melt-quenched amorphous InGaZnO<sub>4</sub> (quench rate 3 K/ps), O atom (bonded to 1 In, 1 Ga and 2 Zn; 2.87 Å from the defect) at an O vacancy holding two H (charge +2; as one H on metal and a hydroxyl; the missing O was bonded to 3 In and 1 Zn; nearest metals In at 2.1 Å, In at 2.1 Å, In at 2.6 Å, Zn at 2.7 Å and Ga at 3.2 Å) | r2SCAN (remark: such values missed their lab check; a learned potential made the glass) | electric quadrupole coupling constant C_Q of the O-17 nucleus 2.92 MHz | quadrupolar asymmetry parameter η<sub>Q</sub> 0.71